crystal & symmetry & theory & result \\
\hline
K5RbAs2 & P3m1, No. 156 & r2SCAN+rVV10 & electron effective mass for density of states calculations 0.16 m_e; electron effective density of states (Nc) at room temperature 1.6e+18 per cm³; energy difference between the first and second conduction bands 2.34 eV; effective mass of holes 4.2 m_e; valence-band density-of-states effective mass 11 m_e; effective density of states in the valence band at room temperature 9.5e+20 per cm³ \\
Fe4CaO6 & Cmcm, No. 63 & r2SCAN+U & electron effective mass for density of states calculations 16 m_e; electron effective density of states (Nc) at room temperature 1.7e+21 per cm³; gap to the next-higher conduction band in the same spin channel 0.00 eV; effective mass of holes 36 m_e; valence-band density-of-states effective mass 24 m_e; effective density of states in the valence band at room temperature 2.9e+21 per cm³ \\
KO3 & I4/mcm & DFT-r2SCAN & electron effective mass for density of states calculations 19 m_e; electron effective density of states (Nc) at room temperature 2.2e+21 per cm³; gap to the next-higher conduction band in the same spin channel 0.00 eV; valence-band density-of-states effective mass 30 m_e; effective density of states in the valence band at room temperature 4e+21 per cm³; energy offset ΔE to the next same-spin valence band 0.01 eV \\
Mn5Co3O16 & Cm, No. 8 & r2SCAN+U & electron effective mass for density of states calculations 4.5 m_e; electron effective density of states (Nc) at room temperature 2.4e+20 per cm³; gap to the next-higher conduction band in the same spin channel 0.28 eV; energy separation to the opposite-spin conduction band minimum 0.05 eV; effective mass of holes 6.2 m_e; valence-band density-of-states effective mass 3.4 m_e \\